Simulation summary

NH2/NH-terminated a-Si3N4 (4.3 and 4.3 nm⁻², respectively) versus OH-terminated a-SiO2 (4.1 nm⁻²), initial uptake of tricarbonyl(trimethylenemethane)ruthenium after the inhibitor acetic acid (100 Pa; a full layer wherever it stays), precursor partial pressure 10 Pa by transition-state theory on HSE06-D3(BJ)//r2SCAN+rVV10 (no better than guessing on published processes) (remark: r2SCAN+rVV10 missed its lab check on sticking probabilities; first steps on ideal surfaces, not a film's selectivity; one patch of a glass that a learned potential made; the reference surface relaxed to a lower form; the slab has a lower form; this approach missed its lab check on selectivity; uptake on Si3N4 is rough; uptake on SiO2 may be too high) => log10 of the ratio of the uptake rate on Si3N4 to that on SiO2 at 150 °C -0.1, log10 of the ratio of the uptake rate on Si3N4 to that on SiO2 at 250 °C 0.2